Simulation summary

With transition-state theory on rev-vdW-DF2//r2SCAN+rVV10 (no better than guessing on published processes), we obtain for the initial uptake of bis(ethylcyclopentadienyl)ruthenium with no inhibitor on Cu(110) (bare) versus SiOCH, represented by methylated amorphous SiO2 with 2.8 Si–CH3 and 1.4 OH per nm² (precursor supplied at 10 Pa) (remark: this method missed its lab check on sticking probabilities; first steps on ideal surfaces, not a film's selectivity; one patch of a glass that a learned potential made; the slab may have a lower form; this approach missed its lab check on selectivity; uptake on Cu(110) may be too high; uptake on SiOCH may be too high) a log10 of the ratio of the uptake rate on Cu(110) to that on SiOCH at 250 °C of 13.6 and a log10 of the ratio of the uptake rate on Cu(110) to that on SiOCH at 350 °C of 10.8.